According to r2SCAN+rVV10 with HSE06 band edges, a vertical BN/MoSeTe heterostructure of monolayers has a conduction band offset (BN relative to MoSeTe) of 2.27 eV.

According to r2SCAN+rVV10 with HSE06 band edges, a vertical PbI2/InSe heterostructure of monolayers has a conduction band offset (PbI2 relative to InSe) of -0.190 eV.

At the r2SCAN+rVV10 with HSE06 band edges level, SnS2 on PtTeS shows a conduction band offset (SnS2 relative to PtTeS) of 0.304 eV.

At the r2SCAN+rVV10 with HSE06 band edges level, a vertical CdI2/PbI2 heterostructure of monolayers shows a conduction band offset (CdI2 relative to PbI2) of 0.699 eV.

At the r2SCAN+rVV10 with HSE06 band edges level, a vertical BiOCl/phosphorene heterostructure of monolayers shows a conduction band offset (BiOCl relative to phosphorene) of -0.833 eV.

At the r2SCAN+rVV10 with HSE06 band edges level, a vertical ZrSSe/ZrS2 heterostructure of monolayers shows a conduction band offset (ZrSSe relative to ZrS2) of 0.0510 eV.

According to r2SCAN+rVV10 with HSE06 band edges, a vertical PtTeSe/WSSe heterostructure of monolayers has a conduction band offset (PtTeSe relative to WSSe) of -1.12 eV.

At the r2SCAN+rVV10 with HSE06 band edges level, a vertical SnSe2/ZrSSe heterostructure of monolayers shows a conduction band offset (SnSe2 relative to ZrSSe) of -0.128 eV.

According to r2SCAN+rVV10 with HSE06 band edges, a vertical PtSTe/MoTe2 heterostructure of monolayers has a conduction band offset (PtSTe relative to MoTe2) of -0.0483 eV.

According to r2SCAN+rVV10 with HSE06 band edges, a vertical LaOCl/PbFI heterostructure of monolayers has a conduction band offset (LaOCl relative to PbFI) of 2.06 eV.

At the r2SCAN+rVV10 with HSE06 band edges level, a vertical MoSi2N4/InSe heterostructure of monolayers shows a conduction band offset (MoSi2N4 relative to InSe) of 0.472 eV.

At the r2SCAN+rVV10 with HSE06 band edges level, Mo0.75W0.25Te2 on HfS2 (remark: unreliable, as it has next to no gap) shows a conduction band offset (Mo0.75W0.25Te2 relative to HfS2) of 1.08 eV.

At the r2SCAN+rVV10 with HSE06 band edges level, BN on MoSi2N4 shows a conduction band offset (BN relative to MoSi2N4) of 2.52 eV.

According to r2SCAN+rVV10 with HSE06 band edges, a vertical Mo0.75W0.25Se2/MoSe2 heterostructure of monolayers has a conduction band offset (Mo0.75W0.25Se2 relative to MoSe2) of 0.0836 eV.

At the r2SCAN+rVV10 with HSE06 band edges level, a vertical LaOBr/PdSe2 heterostructure of monolayers shows a conduction band offset (LaOBr relative to PdSe2) of 1.32 eV.

At the r2SCAN+rVV10 with HSE06 band edges level, a vertical Mo0.5W0.5Se2/ZrSe2 heterostructure of monolayers shows a conduction band offset (Mo0.5W0.5Se2 relative to ZrSe2) of 1.19 eV.

At the r2SCAN+rVV10 with HSE06 band edges level, a vertical InOBr/Mo0.75W0.25Se2 heterostructure of monolayers shows a conduction band offset (InOBr relative to Mo0.75W0.25Se2) of -0.529 eV.

At the r2SCAN+rVV10 with HSE06 band edges level, a vertical SnO/PbFI heterostructure of monolayers shows a conduction band offset (SnO relative to PbFI) of 2.05 eV.

According to r2SCAN+rVV10 with HSE06 band edges, a vertical LaOI/HfS3 heterostructure of monolayers has a conduction band offset (LaOI relative to HfS3) of 2.14 eV.

At the r2SCAN+rVV10 with HSE06 band edges level, a vertical SnS/MoS2 heterostructure of monolayers shows a conduction band offset (SnS relative to MoS2) of 1.04 eV.

According to r2SCAN+rVV10 with HSE06 band edges, WS2 on PtTeS has a conduction band offset (WS2 relative to PtTeS) of 1.42 eV.

According to r2SCAN+rVV10 with HSE06 band edges, a vertical CdBr2/ZrSeS heterostructure of monolayers has a conduction band offset (CdBr2 relative to ZrSeS) of 1.37 eV.

According to r2SCAN+rVV10 with HSE06 band edges, SnS on PdS2 has a conduction band offset (SnS relative to PdS2) of 0.901 eV.

According to r2SCAN+rVV10 with HSE06 band edges, WSe2 on HfS3 has a conduction band offset (WSe2 relative to HfS3) of 1.07 eV.